First-principles data

Compound, Symmetry, Case, Theory, Remark, Result, experiment
amorphous SiO2 with a surface Si-CH3 density of 4.1 nm⁻², -, "surface Si atom (bonded to 3 O, and to F of the adsorbate; 1.5 Å below the adsorbate-free surface's top heavy atom) beside reacted atomic F (bonded to the surface, from which CH3 came loose), coverage 0.69 per nm²", r2SCAN ΔSCF on r2SCAN+rVV10 geometries, "its lab check passed, but had no case like this; one small patch, and a learned potential made the glass; other products may be lower", "Si 2p3/2 binding energy (referenced to the vacuum level of the adsorbate-free surface, calibrated to one measured line) 108.52 eV; Si 2p3/2 CLS relative to the substrate component 0.43 eV; initial-state Si 2p3/2 chemical shift referenced to the substrate signal 0.11 eV; screening component of the substrate-referenced silicon 2p3/2 binding-energy shift 0.32 eV", -
α-Al2O3, No. 167, "Al vacancy, charge +3, spin 2, about C1 symmetry, nucleus: O with 4 Al at 1.87 to 1.99 Å, 2.31 Å from the atom with the most spin", r2SCAN on HSE06 geometries, "a lower, rearranged state exists; the state is in doubt; the ground state is unsure; in a test radical the isotropic part was over 25% off the all-electron value", ¹⁷O A_iso -8.03 MHz; ¹⁷O dipolar hyperfine coupling T (A∥ = a_iso + 2T) -6.24 MHz, -
TaBr5 adsorbed on Si-terminated TaSi2(10-12), -, -, optB88-vdW//rev-vdW-DF2, "the same calculation in rev-vdW-DF2 missed its lab check; some starts fell apart, so it may be short-lived", chemisorption or physisorption energy (negative if bound) -1.99 eV; formation energy E_f with respect to solid tantalum and gaseous HBr and H2 -6.27 eV, -
"wz-AlN:Mg,Si with 8.33% Mg and 8.33% Si as percentages of all cation sites", -, "stress-free, one quasi-random Al40Mg4Si4N48 cell, uniform polarization reversal through the layered hexagonal structure", r2SCAN+rVV10, not checked against measurements, "polarization switching barrier 220.4 meV per formula unit; relative energy of the reversed state (initial state = 0, dopants not redistributed) 2.1 meV per formula unit; half the switched polarization along c 135.2 μC/cm2", -
clean RuAl(110) surface, -, "surface Ru atom (bonded to 6 Al and 4 Ru, and to Cl of the adsorbate; 0.1 Å above the adsorbate-free surface's top heavy atom) beside intact adsorbed HCl, coverage 1.00 per nm²", RPBE ΔSCF on r2SCAN+rVV10 geometries, "its lab check passed, but had no case like this; its calibration, in a metal, may not carry over; at best metastable, as a reacted form is lower", binding energy Eb of the ruthenium 3d5/2 level with respect to the Fermi energy after calibration to one experimental line 278.75 eV, -
rhombohedral Sr-Cu-Ga compound SrCu2Ga, No. 166, "(11-20) top surface, current in that plane and perpendicular to [1-10-1], single crystal with fully diffuse surfaces", r2SCAN + a Boltzmann size-effect model, not checked against measurements; its bulk resistivity comes from a calculation that missed its lab check, resistivity of a 5 nm wide square wire at 295 K 60.2 micro-ohm cm; resistivity of a 10 nm wide square wire at 295 K 40.4 micro-ohm cm; resistivity of a 20 nm wide square wire at 295 K 30.9 micro-ohm cm, -
"InGaZnO4 (amorphous, quench rate = 270 K/ps)", -, "Zn atom (bonded to 4 O; 2.78 Å from the defect) at interstitial H (charge +1; as a hydroxyl; nearest metals In at 2.7 Å, Zn at 2.8 Å, In at 2.8 Å, In at 3.1 Å and In at 3.1 Å)", LAK on r2SCAN geometries, such values missed their lab check; a learned potential made the glass; includes a lasting rearrangement of the glass, ⁶⁷Zn quadrupolar coupling constant C_Q 25.3 MHz, -
TiSi2, Fddd, "(110) surface, outer planes as cut: Si2/Si2/Ti2/Si2 at depths of 0.0/0.7/1.4/2.1 Å, axes: 4.8 × 8.3 × 8.5 Å", optB88-vdW//rev-vdW-DF2, not checked against measurements, work function 4.54 eV, TiSi2 (Fddd): work function 3.95 eV